Calculated properties

The (10$\bar{1}$0) surface plane of lead sulphide [P6$_3$mc, No. 186] (10.7 Å thick) was studied in PBE, where its electron affinity equals 4.2 eV. As measured, PbS (Fm-3m) has an electron affinity of 4.6 eV (300 K).